Calculated properties

Formula & Space group & Method & Magnetic moment [μB/atom] \\
\hline
Ti$_{2}$BeZn & #225 & r2SCAN & 0.00 \\
zinc tantalate & #150 & r2SCAN & 0.00 \\
HgAl4 & P21/m & r2SCAN & 0.00 \\
Ca6Cu22Ga & Fm-3m & r2SCAN & 0.00 \\
Mn$_{3}$Co$_{2}$As$_{5}$ & #194 & r2SCAN & 1.24 \\
Zn$_{2}$Ga$_{2}$SbAsTe$_{2}$ & #6 & r²SCAN+rVV10 & 0.00 \\
ZnGa2SiAs4 & P-42m & r2SCAN & 0.00 \\
Ba2CaLaFe4O10 & Pmmm & r²SCAN+U & 0.00 \\